Calculated properties

compound; symmetry; case; functional; remark; energy of formation [eV]
CuPt; I4_1/amd, tetragonal; neutral Pt monovacancy, 32-atom host supercell, Pt-rich regime; PBEsol; -; 1.24
Al2Ga6N5As3; P1, triclinic; neutral Ga on the Al site (next to 4 N), 32-site supercell, all Δμ = 0 relative to the elemental phases; r²SCAN+SOC; doubtful: it includes the strain energy of another functional's geometry; 1.51
SnGeTe2; Fdd2; neutral Sn-on-Ge antisite, 32-atom cell, from the pure elements; AM05; doubtful: it includes the strain energy of another functional's geometry; -0.46
ZnCs4As2; R-3m, rhombohedral; neutral Cs monovacancy (4-fold site), 28-site supercell, all Δμ = 0 relative to the elemental phases; r²SCAN+D4; -; 1.87
PdPt6Ru; P4/mmm, tetragonal; neutral Pd monovacancy, 32-site supercell, all Δμ = 0 relative to the elemental phases; HSE06; doubtful: it includes the strain energy of another functional's geometry; 1.04
In4S3Se3; Cm, monoclinic; neutral In monovacancy (site 1 of 4), 30-site supercell, all Δμ = 0 relative to the elemental phases; LDA; doubtful: it includes the strain energy of another functional's geometry; 3.70
SnGeSi14; Cm, monoclinic; neutral Si monovacancy (site 13 of 14), 48-site supercell, all Δμ = 0 relative to the elemental phases; optB88-vdW; doubtful: it includes the strain energy of another functional's geometry; 3.12
Zn2HgTe3; Cm, monoclinic; neutral Te on the Hg site, 30-site supercell, all Δμ = 0 relative to the elemental phases; r²SCAN; -; 1.91
PbKP; P6_3mc, hexagonal; neutral Pb monovacancy, 24-site supercell, all Δμ = 0 relative to the elemental phases; BLYP; doubtful: it includes the strain energy of another functional's geometry; 2.11
Ru3Nb2Y; P4/mmm, tetragonal; neutral Nb self-interstitial, 24-site supercell, all Δμ = 0 relative to the elemental phases; r²SCAN+D3(BJ); -; 5.77
NiYGe; Pnma, orthorhombic; neutral B at an interstitial site, 24-site supercell, all Δμ = 0 relative to the elemental phases; mBEEF; doubtful: it includes the strain energy of another functional's geometry; 1.30
SiGe; Imm2, orthorhombic; neutral Si monovacancy (site 3 of 5), 32-atom host supercell, Si-rich regime; SevenNet-0 (machine-learned potential); -; 1.93
Ni2Cr; I4/mmm, tetragonal; neutral Cr monovacancy, 27-atom host supercell, Ni-rich regime; PBEsol; -; 1.98
IrFe3Sr4Si4; P-4m2, tetragonal; neutral Fe monovacancy (site 1 of 3), 24-site supercell, all Δμ = 0 relative to the elemental phases; r²SCAN; -; 0.86
Ir3VCa2; P6_3/mmc, hexagonal; neutral vanadium monovacancy, 36-site supercell, all Δμ = 0 relative to the elemental phases; PET-MAD-S 1.6 (machine-learned potential); -; 2.71
TaMnFeSn; F-43m; neutral Mn vacancy, 32-atom cell, from the pure elements; rev-vdW-DF2; doubtful: it includes the strain energy of another functional's geometry; 0.48
Sc2ZrAl5; I4/mmm; neutral Zr interstitial, 32-atom cell, from the pure elements; r²SCAN; -; 2.31
In2Ag7Au3; P3m1, trigonal; neutral Au on the Ag site (site 3 of 7), 48-site supercell, all Δμ = 0 relative to the elemental phases; HSE06; doubtful: it includes the strain energy of another functional's geometry; -0.15
CdAs2; Pna2_1, orthorhombic; neutral As monovacancy (site 2 of 2), 24-atom host supercell, Cd-rich regime; PBEsol; -; 1.87
Zr5Sb3; P6_3/mcm, hexagonal; neutral Zr monovacancy (5-fold site), 32-atom host supercell, Zr-rich regime; PBEsol; -; 1.31
Zn2Cd3S3Se2; Imm2, orthorhombic; neutral Li at an interstitial site, 30-site supercell, all Δμ = 0 relative to the elemental phases; PBEsol; -; 0.04
B8PAs6Sb; Cm; neutral B vacancy (site 4 of 8), 32-atom cell, from the pure elements; MS-PBEl; doubtful: it includes the strain energy of another functional's geometry; 1.45
FeTi10Sb5; C2, monoclinic; neutral Ti monovacancy (15-fold site), 32-site supercell, all Δμ = 0 relative to the elemental phases; r²SCAN+rVV10; doubtful: it includes the strain energy of another functional's geometry; 1.98
AlAg4Au; Cmmm, orthorhombic; neutral Au on the Al site, 36-site supercell, all Δμ = 0 relative to the elemental phases; r²SCAN; -; 0.14
BiPd3; Pmma, orthorhombic; neutral Pd monovacancy (site 2 of 4), 32-atom host supercell, Bi-rich regime; PBEsol; -; 0.17
InGa2AlSb4; I-4; neutral Sb-on-Al antisite, 32-atom cell, from the pure elements; PBEsol; -; 1.59
Pt14MoNb; P4/mmm, tetragonal; neutral Pt monovacancy (site 5 of 5), 32-site supercell, all Δμ = 0 relative to the elemental phases; PET-MAD-S 1.6 (machine-learned potential); -; 1.66
Sc2S3; R-3; neutral Sc vacancy (site 1 of 3), 30-atom cell, S-rich; r²SCAN; doubtful: a missing or small moment may come from starting with too little spin, or none; 3.73
Zn3Hg2CdTe6; Cm, monoclinic; neutral Zn monovacancy (site 1 of 3), 36-site supercell, all Δμ = 0 relative to the elemental phases; PBEsol; -; 2.06
AlCoSi; F-43m, cubic; neutral Si monovacancy, 24-site supercell, all Δμ = 0 relative to the elemental phases; PBEsol; -; 3.30
GaIrV6; Pm-3, cubic; neutral vanadium monovacancy, 32-site supercell, all Δμ = 0 relative to the elemental phases; r²SCAN; -; 2.85
VTi2Zr2N5; R-3m, rhombohedral; neutral vanadium monovacancy, 40-site supercell, all Δμ = 0 relative to the elemental phases; SevenNet-0 (machine-learned potential); -; 2.07